an O vacancy in amorphous In-Ga-Zn oxide (In:Ga:Zn = 10:1:1), Fermi level at the conduction band minimum, against ½O2 | HISS (remark: a learned potential made the glass; not checked against measurements) | standard deviation over samples of the formation energy at the most stable site, charge +2 0.19 eV
hydrogen interstitial (H_i) in amorphous In-Si oxide with In:Si = 5:1, Fermi level at the conduction band minimum, against ½H2 | HSE06 (relaxed in HSE06) (remark: a learned potential made the glass; not checked against measurements) | standard deviation over samples of the formation energy at the most stable site, charge +1 0.16 eV | s.d. across samples of the lowest-energy-site defect formation energy (charge state -1, hydride-only data for charge state -1) 0.34 eV